DFT results

Within rev-vdW-DF2, the reaction RuH2(PF3)4(g) + 1/8 chd(g) → Ru(s) + 4 PF3(g) + 3/4 CH4(g) (chd: 1,3-cyclohexadiene) (remark: this method missed its lab check, putting depositions too far uphill) is found to have a ZPE-uncorrected reaction energy (electronic energies only) of 1.31 eV, a free energy of reaction, ΔG<sub>r</sub>, at 200 °C and a partial pressure of 1 bar for each gas of -1.54 eV, a free energy of reaction, ΔG<sub>r</sub>, at 300 °C and a partial pressure of 1 bar for each gas of -2.10 eV and a free energy of reaction, ΔG<sub>r</sub>, at 400 °C and a partial pressure of 1 bar for each gas of -2.64 eV.
A Ga atom (bonded to 5 O; 3.65 Å from the defect) at interstitial H (charge -1; as H on metal; nearest metals Zn at 1.7 Å, In at 1.9 Å, Zn at 2.3 Å, Zn at 2.9 Å and Ga at 3.1 Å) in amorphous 1:1:2 indium-gallium-zinc oxide was studied in LAK on r²SCAN geometries (remark: such values missed their lab check; a learned potential made the glass; usually not the lowest form at this charge; includes a lasting rearrangement of the glass), where its ⁷¹Ga NMR quadrupolar coupling parameter C_Q equals 26.9 MHz.
the gas-phase dissociation InMe3(NMe3)⁻ (in loosely held pieces) → InMe2(NMe3)⁻ + CH3 was studied in ωB97M-V//ωB97X-D3(BJ) (remark: not checked against measurements; the ion is at best metastable; a dipole-bound anion wouldn't show in this basis), where its energy of dissociation at 0 K equals 1.59 eV.
Within ωB97X-D3(BJ), gaseous NbO(OH)2 (name: dihydroxooxoniobium) is found to have a Hirshfeld charge of the niobium atom of 0.85 e, a Hirshfeld charge q of the O atom bonded only to the central Nb of -0.44 e, a partial charge per OH ligand by Hirshfeld partitioning of -0.21 e, an integrated spin density on the Nb atom (Hirshfeld partitioning) of 0.96, an integrated spin density on the monoatomic O ligand of the central Nb (Hirshfeld partitioning) of 0.01 and a Hirshfeld spin density on each hydroxide ligand of 0.01.
Within HISS, regular O site near the interface between amorphous In<sub>3</sub>GaZn<sub>2</sub>O<sub>8</sub> and amorphous Al<sub>2</sub>O<sub>3</sub> on top of it (6.8 Å into the amorphous In3GaZn2O8 from interface 1, total charge +1, reaction: O-H → H on another O, sought towards the channel's middle) (remark: one path at one site in one model; the start is hardly a minimum; the products have a lower arrangement; not checked against measurements) is found to have an energy of reaction (final minus initial state) of -0.12 eV.
Within HISS, the nitrogen-on-oxygen substitutional defect in amorphous indium-gallium-zinc oxide (In:Ga:Zn molar ratio of 5:1:3) (at an O position whose bonds measured 1.91 and 1.99 Å to Zn and 2.25 Å to In before the defect was introduced) (remark: a learned potential made the glass; not checked against measurements, and a related check on crystals missed; a single hole may be bound too weakly; one site in one model) is found to have a (+/0) level's depth below the conduction band minimum of 0.33 eV, a (0/−) level's depth below the conduction band minimum of 0.90 eV, a (+/0) level relative to the valence band maximum of 2.46 eV and a (0/−) level relative to the valence band maximum of 1.89 eV.
Within r²SCAN-D4//ωB97X-D3(BJ), the gas-phase dissociative ionization e⁻ + BH3(thf) → BH3 + THF⁺ + 2 e⁻ (thf: tetrahydrofuran) (remark: not checked against measurements) is found to have a thermodynamic energy threshold E<sub>thr</sub> at 0 K of 9.82 eV.
Within optB88-vdW//rev-vdW-DF2, the scission of chain-like *C6 into *CCCCC and *C on the (211) facet of Rh (chain-C6: a chain of bare carbon atoms) (remark: not checked against measurements) is found to have a Δ<sub>r</sub>E for separately adsorbed species of -0.27 eV.
a stack of α-In2Se3-type In2S3 (fourfold side up), α-In2Se3-type In2S3 (fourfold side down) and α-In2Se3-type In2S3 (fourfold side up) (bottom to top) in AcBbA BcCaB CbAaC stacking (stacking listed bottom to top, anions in uppercase) was studied in optB86b-vdW (remark: not checked against measurements), where its VB edge position relative to E<sub>vac</sub> on the upper side equals -5.607 eV and its CBM energy referenced to the top-surface vacuum level equals -4.788 eV.
Within r²SCAN+rVV10, the reaction Al(NMe2)* + 2 F* → Al vacancy + AlF2(NMe2)(g) at a top Al atom (originally bonded to 4 F and 2 O) on AlOF in amorphous form (after surface restructuring, in a cell of 1.39 nm²) (remark: not checked against measurements; one site of one small amorphous model) is found to have a desorption energy of the etching product of 5.69 eV.
gaseous SnHF2 (name: difluorohydridotin) was studied in ωB97M-V without VV10//ωB97X-D3(BJ) (remark: not checked against measurements), where its isotropic static electronic polarizability equals 5.84 Å^3.
Within PBE0-D3(BJ) on r²SCAN+rVV10 geometries, the reaction Si-Si + H2 → Si-H + H-Si of one molecule with one Si-Si bond in hydrogenated amorphous silicon carbide (SiC:H) with 42% H (modelled as Si40C44H60) (at one 2.4 Å bond picked as typical, with the attacked Si bonded to 3 C and 1 Si, and the leaving Si to 1 H, 1 C and 2 Si at angles of 106°, 107° and 115° to the bond) (remark: the glass is a bond-switching model) is found to have a calculated HOMO–LUMO gap at Γ of the initial molecule-free cell of 4.57 eV, a calculated supercell band gap at Γ with the unreacted molecule nearby of 4.57 eV and a calculated Γ–Γ gap of the periodic cell in the product configuration of 4.51 eV.
Si(nPr)(OMe)3 adsorbed on amorphous HfO2 with 6.7 OH per nm² (undissociated, 0.42 molecules/nm²) was studied in RPBE-D3//r²SCAN+rVV10 (remark: not checked against measurements; one small patch, and a learned potential made the glass), where its E<sub>ad</sub> (negative values indicate attraction to the surface) equals -1.27 eV.
A Ga atom (neighbours O at 1.79, 1.85, 1.86 and 1.88 Å; nearest metal Ga at 2.99 Å; 2.33 Å from the defect) at interstitial H (charge +1; as a hydroxyl; nearest metals Ga at 2.3 Å, Zn at 2.6 Å, Zn at 2.7 Å, Ga at 2.9 Å and In at 3.1 Å) in InGaZnO<sub>4</sub> (amorphous, low density, 5.53 g/cm³) was studied in r²SCAN ΔSCF (remark: not checked against measurements; a learned potential made the glass; without the cell's charged background, about 0.2 eV higher per unit of positive charge), where its Ga 2p core-level binding energy shift relative to the Ga average in the defect-free film equals 0.62 eV.
Within transition-state theory on optB88-vdW//r²SCAN+rVV10, the reaction [C5H7O2]* + AlMe2(OiPr) → Me* + [C5H7O2]AlMe(OiPr)* (AlMe2(OiPr) = isopropoxodimethylaluminium) at a full inhibitor layer of acetylacetone (enol) (bound by Hacac → C5H7O2* + ½ H2; 2.7 per nm²) on bare Cu(111) (1.48 nm² cell, gas at 10 Pa) (remark: not checked against measurements; a product has no bond to the surface, and might desorb; from a constrained structure, not a true saddle; with estimated vibrations) is found to have a lg(r<sub>net</sub> / s⁻¹) per site, competing pathways excluded, T = 150 °C of 4.4, a lg(r<sub>net</sub> / s⁻¹) per site, competing pathways excluded, T = 250 °C of 4.3 and a lg(r<sub>net</sub> / s⁻¹) per site, competing pathways excluded, T = 350 °C of 4.1.
Experiment gives ZrB2 (P6/mmm) a = 3.169, c = 3.532 Å (C32). Within RPBE, zirconium boride in P6/mmm (isostructural with AlB<sub>2</sub>) is found to have a length of lattice vector a of 3.187 Å and a lattice parameter c of 3.560 Å.
wurtzite-structure ZnO containing 8.33 at.% lithium and 8.33 at.% aluminum relative to total cations (stress-free, Zn<sub>40</sub>Li<sub>4</sub>Al<sub>4</sub>O<sub>48</sub> SQS supercell, one configuration) was studied in r²SCAN+rVV10 (remark: not checked against measurements), where its unit-cell dimension a equals 3.206 Å and its lattice constant c equals 5.143 Å.
a single gas-phase pair of neutral Si and Br atoms (lowest-energy state found, zero impact parameter, as a function of c.m. collision energy) was studied in scalar-relativistic LDA (remark: not checked against measurements), where its classical turning point at 1000 eV equals 0.4998 Å and its classical turning point at 3000 eV equals 0.3277 Å.
Within DFT-LDA, orthorhombic Pca2_1 HfO<sub>2</sub>:Si with Si on 6.25% of cation sites and the dopants put into adjacent cation planes in turn, the planes normal to the polar phase's c axis (Hf<sub>30</sub>Si<sub>2</sub>O<sub>64</sub> cell relaxed to zero stress, P reversal in 32 f.u., lowest-energy path obtained with no constraints imposed) (remark: not checked against measurements) is found to have a polarisation switching barrier of 11.5 meV per formula unit.
Within HISS, an O vacancy in amorphous In-Ga oxide (In:Ga = 2:1) (180-atom sample no. 7) (remark: a learned potential made the glass; not checked against measurements) is found to have a +2/0 transition level depth below the conduction band edge, from the global-minimum site of each charge state of -0.47 eV.
Within r²SCAN+rVV10, wurtzite-structure Al<sub>0.75</sub>Sc<sub>0.25</sub>N containing 2.08 at.% magnesium and 2.08 at.% zirconium relative to total cations (fully relaxed, single Al<sub>34</sub>Sc<sub>12</sub>ZrMgN<sub>48</sub> SQS, single domain) (remark: not checked against measurements) is found to have a stress-form piezoelectric constant (e33) of 2.26 C/m2, a stress-form piezoelectric constant (e31) of -0.71 C/m2, a stress-form piezoelectric constant (e15) of -0.28 C/m2 and an effective piezoelectric stress coefficient e<sub>31</sub>,f of a clamped film of -1.92 C/m2.
Within r²SCAN+rVV10, the reaction Si-CH3 + H2 → Si-H + CH4 of one molecule with one Si-CH3 bond in hydrogenated amorphous silicon carbonitride (SiCN:H) with 39% H (modelled as Si36N22C28H54) (lowest found in a search over such bonds) (remark: this method missed its lab check on reaction energies; the glass is a bond-switching model) is found to have an energy of reaction (referenced to the free gas and pristine glass, with the byproduct desorbed to the gas phase, negative when favorable) of -0.62 eV.
LuMo6Se8 in R-3 (r2SCAN structure) was studied in DFT (r2SCAN), where its areal ballistic conductance for transport normal to the (0001) plane equals 0.231 ×10¹⁵ S/m², its areal ballistic conductance for transport normal to the (10-10) plane equals 0.0916 ×10¹⁵ S/m², its areal ballistic conductance for transport normal to the (11-20) plane equals 0.0929 ×10¹⁵ S/m² and its areal ballistic conductance for transport normal to the (10-11) plane equals 0.150 ×10¹⁵ S/m².
Within PBEsol ΔSCF on r²SCAN+rVV10 geometries, a Hf atom (in C12H29HfN3; bonded to 3 N, and to 2 O of the surface) of the adsorbed product of the step O-Hf(NEt2)3* + H → O-Hf(NEt2)2(NEtCHMe)* + H2 (earlier: Hf(NEt2)4 binds at O-H and loses NEt2 as HNEt2) on low-cristobalite SiO<sub>2</sub> (101) facet terminated by single silanols at 4.9/nm² (surface coverage 0.61 nm⁻²) (remark: its lab check passed, but had no case like this; its calibration, in a metal, may not carry over; the product may have lower forms; less sure for a transition metal in a compound) is found to have an E<sub>B</sub>(Hf 4f7/2) (adsorbate-free surface E<sub>vac</sub> = 0, calibrated to one experimental line) of 20.51 eV.